Simulation summary

We ran PET-MAD-S 1.6 (machine-learned potential) on ordered In0.5Ga0.5P0.5As0.5 in Cm and found that its volume per atom is 24.1 Å³ per atom.

We ran rev-vdW-DF2 on a sheet of BiSbSeTe2 in P2/m (2-layer) and found that its cleavage energy Ecl is 0.34 J/m^2.

We ran PW91 on Al-site Zn (site 4 of 4) in InAl2Sb3 in P1 (1 of 8 replaced) (remark: doubtful: it includes the strain energy of another functional's geometry) and found that its substitutional energy is 0.55 eV.

When a substitutional Hf atom in Ti (titanium) in Fm-3m (1 of 27 replaced) is calculated with AM05, the mean density of states in a window of roughly ±0.4 eV centred on EF is 1.700 states/eV per atom.

We ran DFT (PBE) on In9Al2GaAs12 in Cm and found that its crystal density is 5.062 g cm⁻³, its average nearest-neighbor distance is 2.602 Å, its a-axis lattice constant is 7.442 Å, its lattice parameter b is 12.89 Å, its unit cell dimension c is 14.28 Å and its conventional unit cell angle β is 100.0 degrees.

We ran PET-OMAD-S (machine-learned potential) on Ga substituting for Ge in rhombohedral CsGeBr3 in R3m (1 in 7) and found that its substitutional energy is -0.13 eV.

We ran DFT (PBEsol) on VNbO4 in Imm2 (remark: doubtful: it includes the strain energy of another functional's geometry) and found that its formation energy is -2.49 eV atom⁻¹.

When Al substituting for Si (10-fold site) in CoNiSi4 in Pmmn (1 in 16) is calculated with DFT (PBEsol), the mean density of states in a window of roughly ±0.4 eV centred on EF is 0.227 states/eV per atom.

We ran PBE+D3(BJ) on the (0 1 0) surface of Mg5ZnO6 in Cmmm (6.3 Å thick) and found that its CBM depth below vacuum is 1.91 eV.

When the (1 0 0) surface of orthorhombic platinum silicide (8.5 Å thick) is calculated with DFT (PBE), the vacuum work function is 4.93 eV. In experiments on PtSi (Pnma), the work function is 5.4 eV (approximate mid-value of reported values).

When ordered Mg0.4Cd0.2Hg0.4S in I-4m2 is calculated with DFT-LDA, the lowest zone-center optical phonon frequency (negative if imaginary) is 26.76 cm^-1.

When the (0 1 0) surface of CaCdS2O8 in Amm2 (10.4 Å thick) is calculated with vdW-DF2, the valence band maximum below the vacuum level is 7.80 eV.

When the (0 1 0) surface of ordered W0.2Mo0.8C in Amm2 (14.5 Å thick) is calculated with r2SCAN meta-GGA, the mean density of states in a window of roughly ±0.2 eV centred on EF is 0.314 states/eV per atom.

When the (11-20) surface of GeSnSSe in R3m (4.0 Å film) is calculated with HSE06@PBE, the calculated VBM–CBM gap is 1.57 eV.

We ran r2SCAN meta-GGA on TaNbCN in Cm and found that its mean density of states in a window of roughly ±0.2 eV centred on EF is 0.512 states/eV per atom and its average Fermi velocity is 3.453 10⁵ m/s.

We ran HSEsol on In4Al2As3Sb3 in P3m1 and found that its calculated energy of the lowest unoccupied state relative to the highest occupied state is 0.145 eV.